Calculations on Ir impurity in hexagonal molybdenum monophosphide (MoP) [P-6m2] (rich limits from the elemental reference phases or the onset of spontaneous vacancy formation, neglecting secondary compound phases) with r²SCAN (remark: not checked against measurements) yield an equilibrium interstitial diffusion activation energy Q in the Mo-rich limit, measured from its lowest-energy site of 5.88 eV and an equilibrium interstitial diffusion activation energy Q in the P-rich limit, measured from its lowest-energy site of 7.29 eV. Calculations on an In atom (bonded to 5 O at 2.03 to 2.50 Å; 2.4 Å from the defect's centre; 3.1 Å into the amorphous In2O3 from the interface) at an O vacancy (charge 0; 1.3 Å into the amorphous In2O3 from the interface) in a stack of non-crystalline HfO2 layer over a non-crystalline In2O3 underlayer with r2SCAN ΔSCF on HSE06 geometries (remark: atoms' shifts narrowly missed their lab check; one small model of the interface) yield an In 3d core-level shift with respect to the mean binding energy in the interior of a-In2O3 without the defect of -0.11 eV. With r2SCAN+rVV10//rev-vdW-DF2, we obtain for the dissociation of adsorbed CH3OH into adsorbed CH2OH and H on the Rh(111) surface precovered with 1.9 MeCp ligands per nm² (slab cell with a surface area of 1.57 nm²) (remark: the same calculation in rev-vdW-DF2 missed its lab check on clean surfaces' barriers; any barrier to entering the layer is left out; the slab's lower magnetic state isn't used) a transition-state energy referenced to the vapour-phase reactant of -0.03 eV. Calculations on an Al atom (bonded to 3 Cl, and to 2 O of the surface) of intact adsorbed AlCl3 on clean monoclinic HfO2(001) slab (areal coverage of 0.95 per square nanometer) with r2SCAN ΔSCF on r2SCAN+rVV10 geometries (remark: its lab check passed, but had no case like this; the surface is metastable, as it has a lower form; its calibration, in a metal, may not carry over; at best metastable, as a reacted form is lower) yield an Al 2p3/2 BE (vs. E_vac of the adsorbate-free surface, one-point calibration to experiment) of 79.82 eV. Calculations on an N atom (in C7H12NZr; bonded to 2 C and Zr, and to Zr of the surface) of the adsorbed product of the step O-Zr(C5H5)(NMe2)2* → O-ZrH(C5H5)(NMe2)* + MeN=CH2 (earlier: ZrCp(NMe2)3 binds at O-H and loses NMe2 as HNMe2) on hydroxyl-covered monoclinic ZrO2(-111) with a bridging OH density of 4.5 × 10¹⁴ cm⁻² (areal coverage of 0.75 per square nanometer) with HSE06 ΔSCF on r2SCAN+rVV10 geometries (remark: its lab check passed, but had no case like this; the product may have lower forms) yield a N 1s BE (vs. E_vac of the adsorbate-free surface, one-point calibration to experiment) of 402.65 eV. With PBEsol, we obtain for the Co_3 cluster on α-cristobalite SiO2(101) (4.9 NH2/nm²) (most favorable adsorption geometry found, cluster unreacted with the surface) (remark: the same calculation in r2SCAN+rVV10 missed its lab check; the surface is metastable, as it has a lower form) an average adatom–adatom binding energy per atom of the cluster, isolated-adatom reference (positive = attractive) of 0.54 eV, an E/atom above the bulk metal of 2.97 eV and an Eb = (E_slab + n E_atom − E_cluster/slab)/n of 2.85 eV. Calculations on Li on Ge's site in rutile GeO2 [P42/mnm] (with the pure elements as reservoirs) with HSE06 (remark: not checked against measurements) yield a formation energy (charge +1, Fermi level at VBM) of 6.44 eV, a formation energy (charge 0, Fermi level at VBM) of 6.88 eV, a formation energy (charge -2, Fermi level at VBM) of 8.81 eV and a formation energy (charge -3, Fermi level at VBM) of 10.24 eV. With HSE06, we obtain for vanadium incorporated on the silicon sublattice in hafnon (hafnium orthosilicate) (remark: this method missed its lab check on levels) a spectral width of the emission at T = 300 K (e⁻ capture, initial q = +1) of 0.87 eV. With r2SCAN on HSE06 geometries, we obtain for interstitial Rh in diamond cubic Si [Fd-3m] (charge +1, spin 1, about Td symmetry, nucleus: Si with 4 Si at 2.35 to 2.36 Å, 4.54 Å from the atom with the most spin, mean of 12 alike) a net unpaired spin inside the atomic Voronoi polyhedron of 0.021 electrons. Calculations on the (Li_{Zn} + Mg_{Zn}) complex in monoclinic indium gallium zinc oxide (InGaZnO4) [P2/m] (Ga and Zn ordered in rows, charge 0, spin 1/2, about C1 symmetry, nucleus: O with 1 Ga at 1.91 Å, 1 Li at 2.03 Å and 1 Zn at 2.03 Å, with the most spin) with DD-PBE0 on HSE06 geometries yield an isotropic hyperfine interaction with the oxygen-17 nucleus of -49.9 MHz, an electron–nuclear dipolar coupling constant T for ¹⁷O (A∥ = A_iso + 2T) of -127 MHz, a ¹⁷O quadrupole coupling constant of -13.8 MHz and a net unpaired spin inside the atomic Voronoi polyhedron of 0.843 electrons. With r2SCAN on r2SCAN+rVV10 geometries, we obtain for an N atom (bonded to 2 C and Hf, and to Ru of the surface; one of 3 alike) of intact adsorbed Hf(NEt2)4 on bare Ru(0001) surface (areal coverage of 0.63 per square nanometer) a N Bader charge (ground state) of -1.21 e, a Bader charge of N with the core hole (hole charge included) of -1.19 e, a Bader electrons gained by the adsorbate upon core-hole creation (overestimates the charge transfer) of 0.64 and a CLS_max − CLS_min for N 1s over like atoms (initial state) of 0.08 eV. With r2SCAN + defect scattering theory, we obtain for interstitial O next to a vacancy of Al in Al3Ta [I4/mmm] (vacancy on the 2b Al site, D022 structure) (remark: not checked against measurements; only the initial slope, as a whole at.% may add far less; spin-orbit coupling would change it; probably only metastable against splitting into two defects) a direction-averaged residual resistivity per atomic percent in the dilute limit of 281 μΩ cm per at.%, a specific residual resistivity along the a axis (dilute limit) of 286 μΩ cm per at.% and a c-axis residual resistivity per atomic percent in the dilute limit of 271 μΩ cm per at.%. With PBEsol ΔSCF on r2SCAN+rVV10 geometries, we obtain for an N atom (bonded to 2 C and Ta; one of 3 alike) of intact adsorbed Ta(NMe2)5 on distorted cubic TaN(100) without adsorbates (areal coverage of 0.65 per square nanometer) (remark: not checked against measurements; the thin slab distorts; the surface is metastable, as it has a lower form; partly dissociated, with a bond stretched by over 18%; the slab is probably too thin, so it may be 0.4 eV off; the hole is probably overscreened in this small cell; a charge-transfer final state, so the main line may lie higher) a core-level N 1s binding-energy shift (relative to N bonded to 2 C and Ta in gaseous Ta(NMe2)5, a mean over 5 such atoms, after adding the adsorbate-free surface's work function) of -0.81 eV. Calculations on a C atom (in C5H7O2; bonded to O and 2 C; one of 2 alike) of reacted acetylacetone (enol) (split into C5H7O2 (on Ga) and H (on O)) on bare (010) face of beta-Ga2O3 (areal coverage of 0.73 per square nanometer) with PBEsol ΔSCF on r2SCAN+rVV10 geometries (remark: not checked against measurements; the surface is metastable, as it has a lower form; other products may be lower; less sure, as electrons probably drifted into a level that the hole pulls down) yield a C 1s BE shift vs. C bound to O and 2 C in Hacac vapor, r(C–O) 1.25 Å, r(C–C) 1.43–1.50 Å of 0.33 eV. With r2SCAN+rVV10, we obtain for tetragonal (P42/nmc) HfO2 with Y on 3.12% of the cation sites and H on 1.56% of the anion sites (stress-free, one quasi-random Hf31YO63H cell) (remark: this method missed its lab check) an energy difference from the polar Pca2_1 phase, E − E(Pca2_1) of 75.2 meV per formula unit. With HSE06, we obtain for F on O's site next to a vacancy of La in rhombohedral LaAlO3 [R-3c] (in its lowest form at each charge) (remark: rough, as the host's stress is far from linear; not checked against measurements) a ΔEf (q = -2, EF = E_VBM) at a hydrostatic volume change ΔV/V0 = -1.5% of -14 meV, a ΔEf (q = -2, EF = E_VBM) at a hydrostatic volume change ΔV/V0 = +1.5% of 6 meV, an E_form(ε_biax = +2%) − E_form(ε_biax = 0), (001) plane, q = -2, EF = EV of -101 meV and an E_form(ε = -1%) − E_form(ε = 0), uniaxial σ ∥ [100], q = -2, EF = EV, lowest-energy orientation of -172 meV.